Calculated properties

crystal & method & remark & result \\
\hline
isolated titanium adatom on the (110) surface of copper subjected to 1.5% tensile biaxial strain & RPBE & not checked against measurements; the adatom is metastable, as it's lower once it enters or rearranges the surface & lowest hopping diffusion barrier 0.174 eV; hopping diffusion barrier along the second easiest direction 1.429 eV; activation barrier for atomic exchange between the adatom and the surface layer 0.190 eV \\
a single Co adatom on Ru(0001) with Pb in a quarter of its top layer & r2SCAN+rVV10 & not checked against measurements; the adatom is metastable, as it's lower once it enters or rearranges the surface; the slab's magnetism may be an artefact; the added element's arrangement is assumed & lowest hopping diffusion barrier 0.733 eV; activation barrier for atomic exchange between the adatom and the surface layer 1.070 eV \\